Relaxed structures from a DFT study of Si2H6 adsorbed on bare Al(111)

They can include metastable forms and reference structures, such as a clean host or a free molecule. Learned potentials proposed many of the starting structures, and made any amorphous part.

A slab (Al64H6Si2), relaxed in r2SCAN+rVV10 with the first 32 atoms held:
72
Lattice="11.281 0 0 -5.6405 9.7697 0 0 0 28" pbc="T T F"
Al 0 1.628 5
Al 2.82 1.628 5
Al 5.641 1.628 5
Al 8.461 1.628 5
Al -1.41 4.071 5
Al 1.41 4.071 5
Al 4.23 4.071 5
Al 7.051 4.071 5
Al -2.82 6.513 5
Al 0 6.513 5
Al 2.82 6.513 5
Al 5.641 6.513 5
Al -4.23 8.956 5
Al -1.41 8.956 5
Al 1.41 8.956 5
Al 4.23 8.956 5
Al 1.41 0.814 7.303
Al 4.23 0.814 7.303
Al 7.051 0.814 7.303
Al 9.871 0.814 7.303
Al 0 3.257 7.303
Al 2.82 3.257 7.303
Al 5.641 3.257 7.303
Al 8.461 3.257 7.303
Al -1.41 5.699 7.303
Al 1.41 5.699 7.303
Al 4.23 5.699 7.303
Al 7.051 5.699 7.303
Al -2.82 8.141 7.303
Al 0 8.141 7.303
Al 2.82 8.141 7.303
Al 5.641 8.141 7.303
Al 2.811 0.007 9.623
Al 5.627 0.009 9.626
Al 8.448 0.01 9.619
Al 11.269 0.01 9.621
Al 1.398 2.45 9.623
Al 4.22 2.447 9.621
Al 7.039 2.449 9.626
Al 9.859 2.45 9.623
Al -0.013 4.891 9.622
Al 2.807 4.89 9.618
Al 5.631 4.889 9.611
Al 8.451 4.891 9.625
Al -1.422 7.336 9.625
Al 1.395 7.336 9.613
Al 4.218 7.337 9.611
Al 7.043 7.335 9.611
Al 2.804 1.639 11.95
Al 4.213 4.082 11.942
Al -0.018 6.524 11.948
Al 2.807 6.523 11.931
Al 5.624 6.524 11.921
Al -4.247 8.966 11.944
Al 1.391 8.969 11.944
Al 4.214 8.965 11.946
Al -0.017 1.639 11.953
Al 5.624 1.64 11.959
Al 8.444 1.639 11.956
Al -1.427 4.081 11.956
Al 1.395 4.082 11.953
Al 7.036 4.081 11.952
Al -2.836 6.522 11.951
Al -1.427 8.966 11.958
H 5.902 6.534 14.768
H 2 6.956 14.942
H 4.586 4.659 15.52
H 3.387 8.834 15.552
Si 4.95 6.069 15.815
Si 3.043 7.428 15.892
H 5.649 6.118 17.127
H 2.473 7.396 17.265

A slab (Al64H6Si2), relaxed in r2SCAN+rVV10 with the first 32 atoms held:
72
Lattice="11.281 0 0 -5.6405 9.7697 0 0 0 28" pbc="T T F"
Al 0 1.628 5
Al 2.82 1.628 5
Al 5.641 1.628 5
Al 8.461 1.628 5
Al -1.41 4.071 5
Al 1.41 4.071 5
Al 4.23 4.071 5
Al 7.051 4.071 5
Al -2.82 6.513 5
Al 0 6.513 5
Al 2.82 6.513 5
Al 5.641 6.513 5
Al -4.23 8.956 5
Al -1.41 8.956 5
Al 1.41 8.956 5
Al 4.23 8.956 5
Al 1.41 0.814 7.303
Al 4.23 0.814 7.303
Al 7.051 0.814 7.303
Al 9.871 0.814 7.303
Al 0 3.257 7.303
Al 2.82 3.257 7.303
Al 5.641 3.257 7.303
Al 8.461 3.257 7.303
Al -1.41 5.699 7.303
Al 1.41 5.699 7.303
Al 4.23 5.699 7.303
Al 7.051 5.699 7.303
Al -2.82 8.141 7.303
Al 0 8.141 7.303
Al 2.82 8.141 7.303
Al 5.641 8.141 7.303
Al 2.804 0.008 9.626
Al 5.623 0.011 9.612
Al 8.45 0.008 9.611
Al 11.27 0.006 9.624
Al 1.399 2.446 9.622
Al 4.216 2.45 9.627
Al 9.858 2.449 9.619
Al 7.035 2.452 9.622
Al -0.014 4.89 9.609
Al 2.811 4.89 9.617
Al 5.627 4.892 9.627
Al 8.444 4.893 9.623
Al -1.43 7.336 9.618
Al 1.399 7.334 9.606
Al 4.222 7.333 9.623
Al 7.036 7.334 9.629
Al 8.441 1.638 11.941
Al -1.43 4.08 11.938
Al 1.393 4.077 11.932
Al -0.021 6.524 11.922
Al 2.801 6.522 11.939
Al -1.432 8.966 11.946
Al 1.39 8.964 11.919
Al 4.211 8.963 11.948
Al -0.018 1.636 11.951
Al 2.801 1.637 11.963
Al 5.62 1.638 11.953
Al 4.211 4.08 11.961
Al 7.03 4.08 11.957
Al -2.841 6.523 11.959
Al 5.621 6.521 11.964
Al -4.25 8.964 11.963
H 1.42 8.955 14.802
H 0.438 5.088 14.963
H 2.702 5.788 15.421
H -0.816 8.301 15.43
Si 1.285 5.929 15.85
Si 0.621 8.179 15.792
H 0.827 8.791 17.131
H 1.157 5.418 17.24

A slab (Al64H6Si2), relaxed in r2SCAN+rVV10 with the first 32 atoms held:
72
Lattice="11.281 0 0 -5.6405 9.7697 0 0 0 28" pbc="T T F"
Al 0 1.628 5
Al 2.82 1.628 5
Al 5.641 1.628 5
Al 8.461 1.628 5
Al -1.41 4.071 5
Al 1.41 4.071 5
Al 4.23 4.071 5
Al 7.051 4.071 5
Al -2.82 6.513 5
Al 0 6.513 5
Al 2.82 6.513 5
Al 5.641 6.513 5
Al -4.23 8.956 5
Al -1.41 8.956 5
Al 1.41 8.956 5
Al 4.23 8.956 5
Al 1.41 0.814 7.303
Al 4.23 0.814 7.303
Al 7.051 0.814 7.303
Al 9.871 0.814 7.303
Al 0 3.257 7.303
Al 2.82 3.257 7.303
Al 5.641 3.257 7.303
Al 8.461 3.257 7.303
Al -1.41 5.699 7.303
Al 1.41 5.699 7.303
Al 4.23 5.699 7.303
Al 7.051 5.699 7.303
Al -2.82 8.141 7.303
Al 0 8.141 7.303
Al 2.82 8.141 7.303
Al 5.641 8.141 7.303
Al 2.806 0.011 9.62
Al 5.627 0.011 9.621
Al 8.45 0.008 9.623
Al 11.267 0.009 9.626
Al 1.397 2.449 9.627
Al 7.037 2.45 9.623
Al 9.86 2.448 9.621
Al 4.217 2.451 9.623
Al -0.01 4.889 9.611
Al 2.809 4.891 9.625
Al 5.626 4.892 9.621
Al 8.446 4.89 9.617
Al -1.423 7.337 9.611
Al 1.401 7.335 9.612
Al 4.217 7.336 9.625
Al 7.035 7.337 9.612
Al 8.442 1.64 11.95
Al -1.43 4.082 11.942
Al -2.836 6.523 11.929
Al -0.019 6.525 11.921
Al 5.62 6.525 11.946
Al -4.252 8.969 11.945
Al -1.429 8.966 11.947
Al 1.391 8.967 11.944
Al -0.019 1.641 11.959
Al 2.801 1.64 11.957
Al 5.621 1.64 11.954
Al 1.393 4.081 11.953
Al 4.211 4.082 11.956
Al 7.032 4.083 11.951
Al 2.802 6.523 11.952
Al 4.211 8.967 11.958
H 0.209 6.551 14.781
H -3.691 6.929 14.912
H -1.091 4.65 15.499
H -2.343 8.812 15.589
Si -0.746 6.062 15.814
Si -2.672 7.394 15.89
H -0.06 6.103 17.133
H -3.265 7.32 17.252

A slab (Al64H6Si2), relaxed in r2SCAN+rVV10 with the first 32 atoms held:
72
Lattice="11.281 0 0 -5.6405 9.7697 0 0 0 28" pbc="T T F"
Al 0 1.628 5
Al 2.82 1.628 5
Al 5.641 1.628 5
Al 8.461 1.628 5
Al -1.41 4.071 5
Al 1.41 4.071 5
Al 4.23 4.071 5
Al 7.051 4.071 5
Al -2.82 6.513 5
Al 0 6.513 5
Al 2.82 6.513 5
Al 5.641 6.513 5
Al -4.23 8.956 5
Al -1.41 8.956 5
Al 1.41 8.956 5
Al 4.23 8.956 5
Al 1.41 0.814 7.303
Al 4.23 0.814 7.303
Al 7.051 0.814 7.303
Al 9.871 0.814 7.303
Al 0 3.257 7.303
Al 2.82 3.257 7.303
Al 5.641 3.257 7.303
Al 8.461 3.257 7.303
Al -1.41 5.699 7.303
Al 1.41 5.699 7.303
Al 4.23 5.699 7.303
Al 7.051 5.699 7.303
Al -2.82 8.141 7.303
Al 0 8.141 7.303
Al 2.82 8.141 7.303
Al 5.641 8.141 7.303
Al 2.807 0.006 9.625
Al 5.626 0.01 9.622
Al 8.449 0.009 9.62
Al 11.27 0.005 9.622
Al 1.399 2.446 9.609
Al 4.221 2.449 9.623
Al 9.856 2.45 9.62
Al 7.037 2.451 9.624
Al -0.016 4.892 9.61
Al 2.813 4.892 9.613
Al 5.63 4.892 9.627
Al 8.445 4.893 9.626
Al -1.427 7.337 9.617
Al 1.398 7.337 9.609
Al 4.222 7.335 9.619
Al 7.038 7.334 9.627
Al -0.018 1.637 11.939
Al 2.805 1.637 11.946
Al 1.392 4.082 11.919
Al -0.019 6.523 11.924
Al 2.804 6.522 11.935
Al 1.392 8.967 11.942
Al 4.213 8.964 11.947
Al 5.623 1.639 11.959
Al 8.443 1.639 11.951
Al -1.427 4.081 11.95
Al 4.214 4.08 11.954
Al 7.033 4.081 11.962
Al -2.838 6.523 11.959
Al 5.623 6.522 11.959
Al -4.247 8.965 11.959
Al -1.428 8.966 11.955
H 1.696 3.323 14.81
H -0.035 6.72 14.871
H 2.335 6.806 15.317
Si 1.033 6.286 15.814
Si 1.084 3.955 16.011
H -0.292 3.42 16.175
H 0.755 6.891 17.144
H 1.891 3.575 17.2

A slab (Al64H6Si2), relaxed in r2SCAN+rVV10 with the first 32 atoms held:
72
Lattice="11.281 0 0 -5.6405 9.7697 0 0 0 28" pbc="T T F"
Al 0 1.628 5
Al 2.82 1.628 5
Al 5.641 1.628 5
Al 8.461 1.628 5
Al -1.41 4.071 5
Al 1.41 4.071 5
Al 4.23 4.071 5
Al 7.051 4.071 5
Al -2.82 6.513 5
Al 0 6.513 5
Al 2.82 6.513 5
Al 5.641 6.513 5
Al -4.23 8.956 5
Al -1.41 8.956 5
Al 1.41 8.956 5
Al 4.23 8.956 5
Al 1.41 0.814 7.303
Al 4.23 0.814 7.303
Al 7.051 0.814 7.303
Al 9.871 0.814 7.303
Al 0 3.257 7.303
Al 2.82 3.257 7.303
Al 5.641 3.257 7.303
Al 8.461 3.257 7.303
Al -1.41 5.699 7.303
Al 1.41 5.699 7.303
Al 4.23 5.699 7.303
Al 7.051 5.699 7.303
Al -2.82 8.141 7.303
Al 0 8.141 7.303
Al 2.82 8.141 7.303
Al 5.641 8.141 7.303
Al 2.804 0.003 9.582
Al 5.638 0 9.609
Al 8.466 0.011 9.608
Al 11.268 0.007 9.61
Al 1.396 2.45 9.609
Al 7.054 2.448 9.599
Al 4.214 2.455 9.605
Al -0.014 4.874 9.625
Al 2.81 4.892 9.61
Al 5.625 4.899 9.592
Al -4.224 7.315 9.635
Al -1.443 7.305 9.638
Al 1.407 7.326 9.62
Al 4.221 7.337 9.611
Al 9.849 2.476 9.673
Al -2.804 4.907 9.672
Al 0.014 1.626 11.919
Al 2.814 1.635 11.918
Al 5.632 1.642 11.908
Al 1.402 4.065 11.936
Al 4.199 4.077 11.927
Al 6.991 4.099 11.866
Al -0.009 6.506 11.932
Al 2.802 6.519 11.939
Al 5.597 6.533 11.915
Al -4.25 8.974 11.893
Al -1.409 8.972 11.882
Al 1.405 8.965 11.93
Al 4.22 8.969 11.94
Al 8.445 1.621 11.995
Al -1.401 4.083 12.118
Al -2.845 6.54 12.193
H 8.557 1.757 14.07
Si 9.184 3.14 14.334
Si -2.866 6.912 14.669
H 8.065 3.82 15.049
H -2.723 8.355 15.028
H -1.027 2.806 15.32
H 7.147 6.445 15.304
H -1.746 6.2 15.357

A slab (Al64H6Si2), relaxed in rev-vdW-DF2 with the first 32 atoms held:
72
Lattice="11.4311 0 0 -5.7155 9.8996 0 0 0 28.3724" pbc="T T F"
Al 0 1.65 5.066
Al 2.857 1.65 5.066
Al 5.716 1.65 5.066
Al 8.573 1.65 5.066
Al -1.429 4.125 5.066
Al 1.429 4.125 5.066
Al 4.286 4.125 5.066
Al 7.145 4.125 5.066
Al -2.857 6.6 5.066
Al 0 6.6 5.066
Al 2.857 6.6 5.066
Al 5.716 6.6 5.066
Al -4.286 9.075 5.066
Al -1.429 9.075 5.066
Al 1.429 9.075 5.066
Al 4.286 9.075 5.066
Al 1.429 0.825 7.4
Al 4.286 0.825 7.4
Al 7.145 0.825 7.4
Al 10.002 0.825 7.4
Al 0 3.3 7.4
Al 2.858 3.3 7.4
Al 5.716 3.3 7.4
Al 8.573 3.3 7.4
Al -1.429 5.775 7.4
Al 1.429 5.775 7.4
Al 4.286 5.775 7.4
Al 7.145 5.775 7.4
Al -2.857 8.249 7.4
Al 0 8.249 7.4
Al 2.858 8.249 7.4
Al 5.716 8.249 7.4
Al 2.864 0.001 9.75
Al -2.851 4.939 9.741
Al 0.014 4.938 9.736
Al -4.284 7.423 9.737
Al -1.42 7.424 9.73
Al 1.446 7.421 9.736
Al 5.726 0 9.75
Al -1.417 2.465 9.754
Al 1.439 2.468 9.761
Al 4.295 2.471 9.755
Al 7.153 2.469 9.754
Al 2.871 4.941 9.757
Al 5.722 4.943 9.752
Al 4.296 7.421 9.759
Al -5.709 9.897 9.761
Al 2.871 9.895 9.756
Al 0.021 1.64 12.139
Al 2.878 1.639 12.134
Al 5.735 1.639 12.126
Al 8.593 1.64 12.124
Al -1.409 4.114 12.109
Al 1.453 4.112 12.126
Al 4.307 4.113 12.133
Al 7.165 4.114 12.119
Al -2.836 6.588 12.076
Al 0.021 6.59 12.072
Al 2.88 6.586 12.126
Al 5.734 6.588 12.119
Al -4.27 9.067 12.115
Al -1.409 9.063 12.107
Al 1.448 9.065 12.112
Al 4.306 9.064 12.139
H 0.307 6.657 14.838
H -3.561 6.815 14.985
H -0.816 4.7 15.723
H -2.369 8.795 15.723
Si -0.573 6.158 15.946
Si -2.6 7.345 16.003
H 0.158 6.336 17.238
H -3.222 7.207 17.356

A slab (Al64H6Si2), relaxed in vdW-DF2 with the first 32 atoms held:
72
Lattice="11.5698 0 0 -5.7849 10.0198 0 0 0 28.7168" pbc="T T F"
Al 0 1.67 5.128
Al 2.892 1.67 5.128
Al 5.785 1.67 5.128
Al 8.678 1.67 5.128
Al -1.446 4.175 5.128
Al 1.446 4.175 5.128
Al 4.338 4.175 5.128
Al 7.231 4.175 5.128
Al -2.892 6.68 5.128
Al 0 6.68 5.128
Al 2.892 6.68 5.128
Al 5.785 6.68 5.128
Al -4.338 9.185 5.128
Al -1.446 9.185 5.128
Al 1.446 9.185 5.128
Al 4.338 9.185 5.128
Al 1.446 0.835 7.49
Al 4.338 0.835 7.49
Al 7.231 0.835 7.49
Al 10.124 0.835 7.49
Al 0 3.34 7.49
Al 2.892 3.34 7.49
Al 5.785 3.34 7.49
Al 8.678 3.34 7.49
Al -1.446 5.845 7.49
Al 1.446 5.845 7.49
Al 4.338 5.845 7.49
Al 7.231 5.845 7.49
Al -2.892 8.349 7.49
Al 0 8.349 7.49
Al 2.892 8.349 7.49
Al 5.785 8.349 7.49
Al -1.423 7.508 9.845
Al -1.42 2.487 9.875
Al 1.471 2.489 9.882
Al 4.361 2.493 9.876
Al 7.254 2.49 9.872
Al -2.872 4.988 9.855
Al 0.029 4.987 9.856
Al 2.92 4.993 9.878
Al 5.804 4.994 9.871
Al -4.324 7.506 9.856
Al 1.479 7.504 9.856
Al 4.362 7.503 9.88
Al -5.765 10.009 9.883
Al -2.873 10.014 9.872
Al 0.024 10.012 9.869
Al 2.919 10.007 9.877
Al -2.853 6.657 12.217
Al 0.04 6.658 12.217
Al 0.04 1.65 12.304
Al 2.932 1.648 12.298
Al 5.823 1.648 12.283
Al 8.715 1.649 12.284
Al -1.407 4.153 12.269
Al 1.489 4.152 12.29
Al 4.379 4.151 12.295
Al 7.27 4.153 12.274
Al 2.933 6.655 12.288
Al 5.823 6.656 12.279
Al -4.301 9.165 12.28
Al -1.408 9.163 12.266
Al 1.484 9.163 12.273
Al 4.377 9.162 12.303
H -3.497 6.764 15.388
H 0.32 6.771 15.366
H -0.666 4.753 16.226
H -2.499 8.731 16.351
Si -0.522 6.213 16.455
Si -2.642 7.261 16.496
H 0.178 6.425 17.746
H -3.327 6.974 17.781
